DFT results

Calculations on an unsupported (001) nanosheet comprising 6 cationic layers of m-Hf$_{0.5}$Zr$_{0.5}$O$_2$ (P21/c) (Hf and Zr on alternating planes, 2×1 lateral cell, bare faces, 1 Ba_Hf + 1 V_O in each 53 Å² cell, dopants in the first subsurface cation plane of the face that had the lower vacuum level prior to doping) with PBEsol on r²SCAN+rVV10 geometries (remark: not checked against measurements) yield a solution energy (taking up rock-salt BaO and giving off monoclinic HfO2) of 0.262 eV per Ba and a change on doping in the vacuum-level step (face with the higher vacuum level before doping minus face with the lower vacuum level before doping) of 0.34 eV.